First-principles data

Neutral O at an interstitial site in HgZn2SSe2 [Pm] (calculated in a cell of 24 atoms) was studied in TM, where its computed widest DOS gap near the Fermi level E_F equals 1.042 eV and its computed E_LUMO − E_HOMO equals 1.042 eV.